Simulation summary

DFT-r2SCAN predicts that Ta impurity at the Σ5 (310)[001] symmetric tilt grain boundary in face-centered cubic Cu (on a Cu site at a distance of 1.1 Å from the grain boundary plane, 1 solute atom per 0.81 nm² of boundary) (remark: this method missed its lab check) has a segregation energy from a substitutional site in bulk Cu (negative if bound) of 0.12 eV.